r2SCAN+rVV10 predicts that the reaction SiH3Cl(g) → SiH3* + Cl* (dissociative adsorption) at the two atoms of one dimer (bare Si and bare Si) on 2×1-reconstructed Si(001) with all other surface sites terminated by Cl (periodic cell with a 2.36 nm² cross section) has a Si-Si distance at the transition state (a bond that the reaction forms) of 2.93 Å, a TS bond length of the new Cl-Si bond of 2.23 angstrom and a TS bond length of the scissile Si-Cl bond of 2.32 angstrom.
r2SCAN+rVV10 predicts that the reaction SiH2Cl2(g) → SiHCl2* + H* (dissociative adsorption) at the two atoms of one dimer (bare Si and bare Si) on clean silicon (001) 2×1 surface with one carbon atom in the nearest like top-layer site not bonded to the site (2.36 nm² slab cell) has a R(Si-Si) in the transition-state geometry, new bond of 2.91 angstrom, a transition-state interatomic distance of the H–Si bond made in the reaction of 1.67 angstrom, a TS bond length of the Si–H bond that is cleaved of 1.61 angstrom and a lower bound on the imaginary frequency of the transition state of 74 cm⁻¹.